Simulation summary

V3Ga2N (space group P4132); r2SCAN+rVV10; B_0 220 GPa
Ba3Ti2O6 (space group I4/mmm); r2SCAN; B_0 106 GPa
HoPd2Si (space group Pnma); r2SCAN; B_0 140 GPa
CuHg2BSe4 (space group I-42m); r2SCAN+rVV10; B_0 69 GPa
Sc16Cu32Ga15Si (space group Im-3m); r2SCAN; B_0 120 GPa
Fe6Ga2B (space group P-62m); r2SCAN; B_0 161 GPa
Ti2Ta2C3 (space group C2/m); r2SCAN; B_0 233 GPa
RhSbAs (space group P21/c); r2SCAN; B_0 131 GPa
LaAsO3 (space group P21/m); r2SCAN; B_0 107 GPa
Li3CuO3 (space group P42/mnm); r2SCAN+rVV10; B_0 88 GPa
SrPdCu (space group Imma); r2SCAN; B_0 75 GPa
Ni8InB15O32 (space group P1); r2SCAN+U; B_0 193 GPa